Calculations on the (100) surface of AuAsTe [C2/m] with the study of adsorption in HSE06 (starting from r²SCAN+rVV10's structures) yield a DFT-HSE06 adsorption energy of atomic chlorine of 0.76 eV.

With the study of adsorption in HSE06 (starting from r²SCAN's structures), we obtain for the (10-11) surface of La2Al17 [R-3m] a DFT-HSE06 adsorption energy of atomic chlorine of -1.647 eV.